## gas-phase ligand exchange Rh(Me-amd)(CO)2 + Zn(C2H5)2 → Rh(C2H5)(CO)2 + Zn(Me-amd)(C2H5), Me-amd: N,N'-dimethylacetamidinate
PW6B95-D3(BJ)//ωB97X-D3(BJ) results
remark: not checked against measurements
reaction enthalpy at 298 K: 15.1 kJ/mol

## the gas-phase addition Nb((CH3)3CN)(N(CH3)2)3 + N2H4 → Nb((CH3)3CNH)(N(CH3)2)3(NH2NH)
r2SCAN-D4//ωB97X-D3(BJ) results
remark: not checked against measurements
reaction enthalpy at 298 K: -46.8 kJ/mol

## exchange reaction Pt(CH₃)₂F₄(g) + Al(CH₃)₃(g) → Pt(CH₃)₃F₃(g) + Al(CH₃)₂F(g)
ωB97M-V//ωB97X-D3(BJ) results
remark: not checked against measurements; a species has a lower, rearranged form
reaction enthalpy at 298 K: -228.4 kJ/mol
Gibbs energy of reaction at 100 °C and 1 bar: -229.5 kJ/mol
Gibbs energy of reaction at 200 °C and 1 bar: -230.4 kJ/mol
Gibbs energy of reaction at 300 °C and 1 bar: -231.3 kJ/mol
Gibbs energy of reaction at 400 °C and 1 bar: -232.3 kJ/mol

## gas-phase ligand exchange PtH(MeCp)(CH3)2 + SiH4 → PtH2(MeCp)(CH3) + SiH3CH3
PW6B95-D3(BJ)//ωB97X-D3(BJ) results
remark: not checked against measurements
reaction enthalpy at 298 K: -60.0 kJ/mol